Calculated properties

According to r²SCAN+rVV10, the reaction P=O + HCl → P(Cl)-OH of one molecule with one P=O bond in BPSG with an atomic ratio B:P:Si = 3:2:14 (modeled as Si28B6P4O75) (at one 1.45 Å bond picked for a low transition state, with the attacked P bonded to 4 O, and the double bond's O to 1 P, in the product) (remark: the glass is a bond-switching model) has an attacked-P to double-bond-O distance of 1.58 Å, a r(P_attacked–Cl_molecule) of 2.21 Å, a separation of the migrating hydrogen from the molecule-derived chlorine of 3.57 Å and an interatomic separation of the double bond's O and the transferred H of 0.98 Å.